Computed values

Calculations on a free-standing (110) film of 6 cation layers cut from rutile (P42/mnm) TiO2 (2×1 cell, bare, doped with 2 Al for Ti and 1 O vacancy per 38 Å² cell, dopants in the middle layers) with one-shot HSE06 on r2SCAN+rVV10 orbitals and geometries (remark: not checked against measurements; one-shot gaps come out too wide in this compound; the k-mesh can miss a band edge) yield an electron affinity (E_vac − EC), higher-E_vac face of 4.80 eV, an EA (lower-vacuum-level face) of 4.45 eV and a calculated band gap (counting any surface states) of 3.6 eV. With one-shot HSE06 on r2SCAN+rVV10 orbitals and geometries, we obtain for a free-standing (010) film of 6 cation layers cut from monoclinic (P21/c) ZrO2 (with 2 H2O taken up on each face per 27 Å² cell) (remark: not checked against measurements; sensitive to the arrangement of H; the k-mesh can miss a band edge) an electron affinity (EA) based on the bulk conduction band edge, averaged over the top and bottom surfaces of 1.49 eV. Calculations on a substrate-free (112̄0) slab of 9 cation planes cut from hexagonal La₂O₃ (space group P-3m1) (indexed on a 3.9 × 3.9 × 6.1 Å cell, bare) with r2SCAN+rVV10 (remark: not checked against measurements; the k-mesh can miss a band edge) yield an electron affinity (EA) based on the bulk conduction band edge, averaged over the top and bottom surfaces of 0.15 eV. With r2SCAN+rVV10, we obtain for a slab model of the monoclinic HfO₂ (1̄01) surface (P21/c, free-standing, 8 cation layers) (with 3 H2O taken up on each face per 35 Å² cell) (remark: not checked against measurements; sensitive to the arrangement of H; the k-mesh can miss a band edge) an electron affinity (EA) based on the bulk conduction band edge, averaged over the top and bottom surfaces of 1.75 eV.